Calculated properties

monoclinic AsPS₃ (space group P2₁/c), 2D form, 2-layer / HSE06@PBE / E_vac − E_VBM 6.28 eV
NbSiAs, (100) film, about 10 Å thick / r²SCAN / vacuum work function 4.49 eV
cubic SrIrP (space group P2₁3), substitutional As impurity at the P site, x_As = 12.5% / PBEsol / DOS within ~0.4 eV of E_F 0.250 states/eV per atom
3R-molybdenum(IV) sulfide, 2D form, 3-layer / non-SCC DFTB+LJ (tight binding) / hole effective mass m_h* harmonically averaged over directions 0.610 m0